Calculated properties

[r²SCAN+rVV10] otherwise clean Si(001)-2×1, reaction SiHCl2* → SiCl2* + H* (decomposition of an adsorbed fragment; the group's H moves to a surface Si atom that is three or more bonds from its site, and its Si atom bonds to a surface Si atom that is bonded to its site) at neighbouring atoms of two dimers in one row (Si-SiHCl2 and Si-H), 2.36 nm² cell (remark: this method missed its lab check on barriers; a lower path may exist; the reference surface isn't in its lowest form; the reference surface relaxed to a lower form): activation energy barrier (Ea) = 1.11 eV, ΔE‡_rev = 1.86 eV
[r²SCAN+rVV10] α-quartz SiO₂(101̄0) with 7.6 × 10¹⁴ vicinal silanols cm⁻², etch step (*O)2SiF2 + HF(g) + NH3(g) → (*O)SiF3 + *OH + NH3(g) (HF breaking the Si-O back bond, with NH3 as the proton's relay; once the site has reacted with 1 HF), 1.31 nm² surface cell (remark: this method missed its lab check on barriers; a lower path may exist; a proton is already shared or passed in the adsorbed state): energy barrier from the adsorbed reactants to the transition state = 1.02 eV
[rev-vdW-DF2//r²SCAN+rVV10] bare Cu2O(111), reaction InMe3 → InMe2* + Me* (dissociative adsorption), 1.24 nm² supercell (remark: r2SCAN+rVV10 missed its lab check on barriers; a lower path may exist; a more strongly bound state lies off this path; the gas binds more strongly elsewhere, from where a barrier would be higher; the reference surface relaxed to a lower form; the surface rearranged as it relaxed): Ea (from the adsorbed state) = 0.35 eV
[r²SCAN+rVV10] H-terminated Si₀.₅Ge₀.₅(100)-(2×1) with one H per dimer atom, etch step (*GeH)(*Si)2Si(OH) + H2O(g) → (*Si)2Si(OH)2 + *GeH2 (H2O breaking the Si-Ge dimer bond), silicon atom with starting bonds of 1.66 Å to oxygen, 2.35 and 2.36 Å to silicon and 2.47 Å to germanium, losing the 2.47 Å bond, 1.22 nm² simulation cell (remark: this method missed its lab check on barriers; one random arrangement of the alloy): energy barrier from the adsorbed reactants to the transition state = 1.17 eV
[HSE06-D3(BJ)//r²SCAN+rVV10 with a ωB97M-V cluster correction] (OH + H)/Ge(100)-(2×1) (one pair on each dimer, every OH on the same side of the row), etch step (*Ge)2(*GeH)Ge(OH) + HF(g) + H2O(g) → (*Ge)2GeF(OH) + *GeH2 + H2O(g) (HF breaking the Ge-Ge dimer bond, with H2O as the proton's relay), Ge site (starting bonds O 1.80, Ge 2.44, Ge 2.45, Ge 2.51 Å) whose 2.51 Å bond is broken, cell area 1.28 nm² (remark: r2SCAN+rVV10 missed its lab check on barriers; a higher saddle may lie on the way): energy barrier from the adsorbed reactants to the transition state = 2.20 eV, TS energy relative to isolated reactants = 0.77 eV, reverse barrier from the adsorbed products = 1.89 eV
[ωB97M-V//r²SCAN+rVV10] clean (1̄11) facet of monoclinic HfO₂, reaction Sn(NMe2)4 → Sn(NMe2)3* + NMe2* (dissociative adsorption), 1.31 nm² surface cell (remark: r2SCAN+rVV10 missed its lab check on barriers; a higher saddle may lie on the way; a lower path may exist; crowded by its periodic images; the saddle covers only a later part of the step): activation barrier from the adsorbed state = 0.63 eV, ETS relative to separated reactants = -2.98 eV, overall kinetic barrier (largest cumulative energy climb between any state and a later one) = 0.63 eV
[ωB97M-V//r²SCAN+rVV10] bare MgO(100), ligand transfer O* + TiF4 → O-TiF3* + F*, which hands F to a top Mg atom (originally bonded to 5 O), 1.41 nm² cell (remark: not checked against measurements; a higher saddle may lie on the way; the saddle may be that of another motion): intrinsic activation energy (relative to the adsorbed reactant) = 2.35 eV, transition state energy with respect to the separated reactants = -0.02 eV, activation barrier in the reverse direction = 0.00 eV
[rev-vdW-DF2//r²SCAN+rVV10] hydroxylated w-ZnO(101̄0) (3.0 terminal OH, 3.0 bridging OH and 3.0 H₂O per nm²), reaction O-H* + MgCp2 → O-Mg(C5H5)* + CpH (first ligand exchange), 1.34 nm² surface cell (remark: r2SCAN+rVV10 missed its lab check on barriers; a higher saddle may lie on the way; other bonds change too): activation barrier from the adsorbed state = 0.40 eV, ETS relative to separated reactants = -0.73 eV, reverse barrier from the adsorbed products = 0.81 eV, ΔE‡_overall, largest rise from any state to a subsequent one, desorption step included = 0.57 eV
[RPBE//r²SCAN+rVV10] clean AlSb(110) surface, reaction AsH3(g) → AsH2* + H* (dissociative adsorption; AsH2 goes to the Al atom and H to the Sb atom) at two bonded surface atoms (bare Al and bare Sb), 1.61 nm² surface cell (remark: r2SCAN+rVV10 missed its lab check on barriers; a higher saddle may lie on the way): activation barrier from the adsorbed state = 0.88 eV, ETS relative to separated reactants = 0.65 eV, ΔE‡_rev = 0.51 eV
[rev-vdW-DF2//r²SCAN+rVV10] β-Si3N4(0001) with 6.0 NH2 and 6.0 NH per nm², etch step (*N)2TiF2 + HF(g) + H2O(g) → (*N)TiF3 + *NH + H2O(g) (HF breaking the Ti-N back bond, with H2O as the proton's relay; once the site has reacted with 1 HF; Ti in place of the reacting Si atom; the site also has a dative bond to *NH2), 1.50 nm² cell (remark: r2SCAN+rVV10 missed its lab check on barriers): intrinsic activation energy (relative to the adsorbed reactant) = 0.88 eV, transition state energy with respect to the separated reactants = -0.48 eV, reverse activation barrier relative to an intermediate = 0.81 eV
[ωB97M-V//r²SCAN+rVV10] hydroxylated α-Al₂O₃(0001) with 15.3 bridging OH/nm², reaction O-AlH2(NEtMe2)* + H2O → O-AlH(OH)(NEtMe2)* + H2 (co-reactant's ligand exchange; following O-H* + AlH3(NEtMe2) → O-AlH2(NEtMe2)* + H2; the grafted Al is bonded to one O and one OH of the surface), 1.37 nm² surface cell (remark: r2SCAN+rVV10 missed its lab check on barriers; other bonds change too): activation barrier from the adsorbed state = 0.79 eV, ETS relative to separated reactants = 0.12 eV, reverse barrier from the adsorbed products = 1.50 eV
[r²SCAN+rVV10] GaN(0001):OH/H₂O (3:1 over the surface Ga atoms), reaction O-H* + TiCl4 → O-TiCl3* + HCl (first ligand exchange), 1.05 nm² surface cell (remark: this method missed its lab check on barriers; a higher saddle may lie on the way; other bonds change too; the polar slab has an unscreened field; the saddle may be that of another motion): activation barrier from the adsorbed state = 1.38 eV, ETS relative to separated reactants = -0.13 eV, Ea,rev (from an intermediate) = 1.58 eV, ΔE‡_overall, largest rise from any state to a subsequent one, desorption step included = 1.38 eV
[r²SCAN+rVV10] a-Y₂O₃, reaction Y-O + H2 → Y-H + H-O of one molecule with one Y-O bond, for one 2.29 Å Y–O bond chosen for its low-energy transition state, attacked Y coordinated by 6 O, leaving O by 3 Y, Y–O–Y angles 104° and 151° to that bond (remark: barely checked against measurements; a learned potential made the glass; probably about 0.2 eV too low, to judge by coupled cluster on molecules; the search is unsure in glasses with a metal; includes the molecule's move from another atom, where it may react more easily; next to no barrier is left with zero-point energy; the attacked bond doesn't fully break): activation energy Ea from the lowest-energy pre-reaction state at the bond = 0.03 eV
[rev-vdW-DF2//r²SCAN+rVV10] zb-ZnS(110), bare, etch step NF3(g) → F (on 1 Zn) + NF2 (on 1 S) (NF3 breaking its N-F bond), 1.22 nm² surface cell (remark: not checked against measurements): intrinsic activation energy (relative to the adsorbed reactant) = 0.22 eV, transition state energy with respect to the separated reactants = 0.04 eV, activation barrier in the reverse direction = 0.37 eV, overall barrier height, max(Ej − Ei) for state j after state i = 0.22 eV
[rev-vdW-DF2//r²SCAN+rVV10] β-Ga₂O₃(010), hydroxylated, terminal OH 5.8 nm⁻², bridging OH 5.8 nm⁻², reaction O-SnI3* + H2O → O-SnI2(OH)* + HI (co-reactant's ligand exchange; following O-H* + SnI4 → O-SnI3* + HI; the grafted Sn is bonded to one O and two OH of the surface), 1.37 nm² surface cell (remark: r2SCAN+rVV10 missed its lab check on barriers; a higher saddle may lie on the way; the barrier may be largely the molecule's release from another site; the saddle covers only part of the step): activation barrier from the adsorbed state = 1.30 eV, ETS relative to separated reactants = 0.49 eV, ΔE‡_overall, largest rise from any state to a subsequent one, desorption step included = 1.45 eV
[ωB97M-V//r²SCAN+rVV10] five-coordinate site of ScF₃(100), ligand transfer F* + TiCl4 → Cl* + TiFCl3, which hands Cl to a top Sc atom (originally bonded to 5 F; already with 2 Cl in place of as many F), 1.62 nm² surface cell (remark: r2SCAN+rVV10 missed its lab check on barriers; a higher saddle may lie on the way; a lower path may exist; other bonds change too; the saddle covers only part of the step): intrinsic activation energy (relative to the adsorbed reactant) = 0.39 eV, transition state energy with respect to the separated reactants = -0.89 eV, reverse barrier from the adsorbed products = 0.03 eV, max_(i<j) (Ej − Ei) along the reaction path, including desorption = 0.94 eV
[PBE0-D3(BJ) on r²SCAN+rVV10 geometries] 7 at.% F-doped silica glass (SiOF) modeled as Si₃₆F₈O₆₈, reaction Si-F + H2S → Si-SH + HF of one molecule with one Si-F bond, reaction at the bond whose TS lies lowest of those examined (remark: barely checked against measurements; the glass is a bond-switching model; probably about 0.2 eV too low, to judge by coupled cluster on molecules): activation energy Ea from the lowest-energy pre-reaction state at the bond = 1.94 eV
[PBE0-D3(BJ) on r²SCAN+rVV10 geometries] a-Y₂Si₂O₇, reaction Si-O + HF → Si-F + H-O of one molecule with one Si-O bond, typical-bond average, N = 2 (remark: barely checked against measurements; a learned potential made the glass; probably about 0.2 eV too low, to judge by coupled cluster on molecules; the search is unsure in glasses with a metal; many such bonds gave no path; at some sites a higher saddle may lie on the way; at some sites it includes the molecule's move from another atom, where it may react more easily; at some sites the H passes by way of another atom): activation energy Ea from the lowest-energy pre-reaction state at the bond = 1.34 eV
[RPBE//r²SCAN+rVV10] 2×1-reconstructed 3C-SiC(001) surface, otherwise fully H-terminated, reaction CH3* + H* → CH2* + H2(g) (elimination from an adsorbed fragment; the group's H leaves with the other site's H) at the two atoms of one dimer (Si-CH3 and Si-H), 1.52 nm² surface cell (remark: not checked against measurements; a spin crossing wasn't calculated): activation energy barrier (Ea) = 3.35 eV, reverse barrier from the adsorbed products = 0.18 eV
[rev-vdW-DF2//r²SCAN+rVV10] pristine Co(0001) surface, reaction Cl* + H* → HCl (ligand's removal by adsorbed hydrogen; following HCl → Cl* + H*), 0.84 nm² surface cell (remark: not checked against measurements): activation energy barrier (Ea) = 1.77 eV, reverse barrier from the adsorbed products = 0.00 eV, ΔE‡_overall, largest rise from any state to a subsequent one, desorption step included = 1.98 eV
[RPBE//r²SCAN+rVV10] pristine Al(111) surface, reaction Cu(acac)2 → Cu(acac)* + acac* (dissociative adsorption), 1.10 nm² surface cell (remark: r2SCAN+rVV10 missed its lab check on barriers; a barrierless path may exist; a higher saddle may lie on the way; crowded by its periodic images; the saddle covers only a later part of the step): activation energy relative to the initial point of the path = 0.19 eV, ETS relative to separated reactants = -0.87 eV
[r²SCAN+rVV10] clean GaAs(110), reaction Al(CH3)3(g) → Al(CH3)2* + CH3* (dissociative adsorption; Al(CH3)2 goes to the Ga atom and CH3 to the As atom) at two top atoms that face each other across a trough (bare Ga and bare As), 1.35 nm² cell (remark: this method missed its lab check on barriers): activation barrier from the adsorbed state = 2.28 eV, ETS relative to separated reactants = 1.05 eV, ΔE‡_rev = 1.06 eV
[rev-vdW-DF2//r²SCAN+rVV10] AlN(0001), with OH on three in four of the top Al atoms and H2O on the rest, etch step *Al + *OH + HCl(g) → *Al-Cl + H2O(g) (HCl turning OH into H2O), 1.00 nm² cell (remark: not checked against measurements; a higher saddle may lie on the way; other bonds change too; the polar slab has an unscreened field; the saddle covers only a later part of the step; the saddle may be that of another motion; the surface is metastable, as it has a lower form): barrier height above the first point on the reaction path = 0.49 eV, TS energy relative to isolated reactants = -0.32 eV
[RPBE//r²SCAN+rVV10] CdF2(111), ligand transfer F* + AlCl(CH3)2 → Cl* + AlF(CH3)2, which hands Cl to a top Cd atom (originally bonded to 7 F), 1.50 nm² cell (remark: r2SCAN+rVV10 missed its lab check on barriers; no saddle was found): intrinsic activation energy (relative to the adsorbed reactant) = 0.00 eV
[r²SCAN on r²SCAN+rVV10 geometries] a-Nb₂O₅, reaction Nb-O + NH3 → Nb-NH2 + H-O of one molecule with one Nb-O bond, attack at the Nb of one NbO7 unit, 2.05 Å bond taken as typical, leaving O shared by 2 Nb with a bridging angle of 110° (remark: barely checked against measurements; a learned potential made the glass; other bonds change too; probably about 0.2 eV too low, to judge by coupled cluster on molecules; the search is unsure in glasses with a metal; includes the molecule's move from another atom, where it may react more easily; the attacked bond doesn't fully break): activation energy Ea from the lowest-energy pre-reaction state at the bond = 2.09 eV
[ωB97M-V//r²SCAN+rVV10] clean (110) surface of GaP, etch step (*Br)2(*PH)GaBr → the surface without it + GaBr3(g) (GaBr3 leaving; once the site has reacted with 3 HBr), 1.25 nm² surface cell (remark: not checked against measurements; no saddle was found): forward activation energy = 1.51 eV